Calculated properties

When tetragonal SrHfIr2Al (I-4m2) is calculated with DFT (r2SCAN), the Hf–Ir nearest-neighbor distance is 2.63 Å, the Ir–Al nearest-neighbor distance is 2.63 Å and the Sr–Ir nearest-neighbor distance is 3.29 Å.

When tetragonal La2Pd3AlSn4 (P-4m2) is calculated with DFT (r2SCAN), the Pd–Sn nearest-neighbor distance is 2.62 Å, the Al–Sn nearest-neighbor distance is 2.74 Å and the La–Pd nearest-neighbor distance is 3.40 Å.

When orthorhombic C5H10ClN3 (P2_12_12_1) is calculated with r2SCAN+rVV10, the H–N nearest-neighbor distance is 1.04 Å, the C–H nearest-neighbor distance is 1.08 Å, the C–N nearest-neighbor distance is 1.33 Å, the closest N–N contact distance is 1.35 Å and the H–Cl nearest-neighbor distance is 2.07 Å.

When tetragonal HfZrPd2Cu2Al2 (P-4m2) is calculated with DFT (r2SCAN), the Cu–Al nearest-neighbor distance is 2.71 Å, the Hf–Cu nearest-neighbor distance is 2.71 Å, the Hf–Pd nearest-neighbor distance is 2.71 Å, the Pd–Al nearest-neighbor distance is 2.71 Å and the Zr–Pd nearest-neighbor distance is 2.75 Å.

When tetragonal Sc3NbPd12 (P4/mmm) is calculated with DFT (r2SCAN), the Nb–Pd nearest-neighbor distance is 2.75 Å, the closest Pd–Pd contact distance is 2.75 Å and the Sc–Pd nearest-neighbor distance is 2.75 Å.

We ran DFT (r2SCAN) on tetragonal TbNi2Sb2 (P4/nmm) and found that its Ni–Sb nearest-neighbor distance is 2.45 Å and its Tb–Ni nearest-neighbor distance is 3.20 Å.

When rhombohedral Ra2YWO6 (R-3m) is calculated with r2SCAN+U, the W–O nearest-neighbor distance is 1.99 Å, the Y–O nearest-neighbor distance is 2.26 Å and the Ra–O nearest-neighbor distance is 2.99 Å.

We ran DFT (r2SCAN) on Ba2GaIrO6 (Fm-3m) and found that its Ir–O nearest-neighbor distance is 1.99 Å, its Ga–O nearest-neighbor distance is 2.01 Å and its Ba–O nearest-neighbor distance is 2.83 Å.

When rhombohedral Ba4MgRe2O12 (R3m) is calculated with DFT (r2SCAN), the Re–O nearest-neighbor distance is 1.81 Å, the Mg–O nearest-neighbor distance is 2.03 Å and the Ba–O nearest-neighbor distance is 2.80 Å.

When trigonal ZnAlB (P-3m1) is calculated with DFT (r2SCAN), the closest B–B contact distance is 1.72 Å, the Al–B nearest-neighbor distance is 2.34 Å and the closest Zn–Zn contact distance is 2.62 Å.

When monoclinic Sr2Cu2Al3 (C2/m) is calculated with DFT (r2SCAN), the Cu–Al nearest-neighbor distance is 2.51 Å and the Sr–Cu nearest-neighbor distance is 3.11 Å.

When tetragonal VPd14Ga (P4/mmm) is calculated with DFT (r2SCAN), the V–Pd nearest-neighbor distance is 2.70 Å, the Pd–Ga nearest-neighbor distance is 2.71 Å and the closest Pd–Pd contact distance is 2.71 Å.

When LaRh3Cu2 (P6/mmm) is calculated with DFT (r2SCAN), the Rh–Cu nearest-neighbor distance is 2.54 Å and the La–Cu nearest-neighbor distance is 3.07 Å.

We ran r2SCAN+rVV10 on rhombohedral Rb4AcU3Te8 (R-3m) and found that its U–Te nearest-neighbor distance is 3.21 Å, its Ac–Te nearest-neighbor distance is 3.31 Å and its Rb–Te nearest-neighbor distance is 3.58 Å.

We ran r2SCAN+U on monoclinic Ba3Ti2VO9 (C2/m) and found that its V–O nearest-neighbor distance is 1.85 Å, its Ti–O nearest-neighbor distance is 1.94 Å and its Ba–O nearest-neighbor distance is 2.79 Å.

We ran DFT (r2SCAN) on tetragonal Mg2MoRh3 (P4/mmm) and found that its Mg–Rh nearest-neighbor distance is 2.64 Å and its Mo–Rh nearest-neighbor distance is 2.69 Å.

We ran DFT (r2SCAN) on monoclinic Ni3IrZn (P2_1/c) and found that its Ni–Ir nearest-neighbor distance is 2.49 Å and its Ni–Zn nearest-neighbor distance is 2.51 Å.

We ran r2SCAN+U on monoclinic Pb2MnAlO2(BO3)2 (P2_1/c) and found that its B–O nearest-neighbor distance is 1.36 Å, its Al–O nearest-neighbor distance is 1.85 Å, its Mn–O nearest-neighbor distance is 1.88 Å and its Pb–O nearest-neighbor distance is 2.34 Å.

When monoclinic Sr2Rh2Ga (C2/c) is calculated with DFT (r2SCAN), the Rh–Ga nearest-neighbor distance is 2.53 Å and the Sr–Rh nearest-neighbor distance is 3.10 Å.

We ran DFT (r2SCAN) on Ti5Ir3 (P63/mcm) and found that its closest Ti–Ti contact distance is 2.54 Å and its Ti–Ir nearest-neighbor distance is 2.63 Å.

We ran r2SCAN+U on Sr2NiF6 (P42/mnm) and found that its Ni–F nearest-neighbor distance is 2.03 Å and its Sr–F nearest-neighbor distance is 2.38 Å.

When monoclinic Ga2SeS2 (Cc) is calculated with DFT (r2SCAN), the Ga–S nearest-neighbor distance is 2.21 Å and the Ga–Se nearest-neighbor distance is 2.42 Å.

We ran DFT (r2SCAN) on tetragonal Li4TiSe4 (I-42m) and found that its Ti–Se nearest-neighbor distance is 2.38 Å and its Li–Se nearest-neighbor distance is 2.58 Å.

We ran DFT (r2SCAN) on monoclinic AgBiVO5 (C2/c) and found that its V–O nearest-neighbor distance is 1.71 Å, its Bi–O nearest-neighbor distance is 2.12 Å and its Ag–O nearest-neighbor distance is 2.23 Å.

We ran DFT (r2SCAN) on monoclinic LaScPd3 (P2_1/c) and found that its Sc–Pd nearest-neighbor distance is 2.66 Å, its closest Pd–Pd contact distance is 2.76 Å and its La–Pd nearest-neighbor distance is 2.92 Å.

When monoclinic Sc8MgNi2 (C2/m) is calculated with DFT (r2SCAN), the Sc–Ni nearest-neighbor distance is 2.56 Å, the Sc–Mg nearest-neighbor distance is 3.17 Å and the closest Sc–Sc contact distance is 3.21 Å.

We ran r2SCAN+rVV10 on TlBiCdSe3 (P21/m) and found that its Cd–Se nearest-neighbor distance is 2.64 Å, its Bi–Se nearest-neighbor distance is 2.77 Å and its Tl–Se nearest-neighbor distance is 3.20 Å.

We ran r2SCAN+rVV10 on monoclinic CsBeCl3 (C2/m) and found that its Be–Cl nearest-neighbor distance is 1.98 Å and its Cs–Cl nearest-neighbor distance is 3.50 Å.

When La8Pt5Au (I-4) is calculated with DFT (r2SCAN), the La–Pt nearest-neighbor distance is 2.90 Å and the La–Au nearest-neighbor distance is 3.05 Å.

We ran DFT (r2SCAN) on orthorhombic Ti3BiN (Cmcm) and found that its Ti–N nearest-neighbor distance is 2.05 Å and its Ti–Bi nearest-neighbor distance is 2.92 Å.

We ran DFT (r2SCAN) on tetragonal CaRh4In8 (I4/mmm) and found that its Rh–In nearest-neighbor distance is 2.77 Å and its Ca–In nearest-neighbor distance is 3.12 Å.

When Sm2AlGe3 (Pnma) is calculated with DFT (r2SCAN), the closest Ge–Ge contact distance is 2.54 Å, the Al–Ge nearest-neighbor distance is 2.56 Å and the Sm–Ge nearest-neighbor distance is 3.02 Å.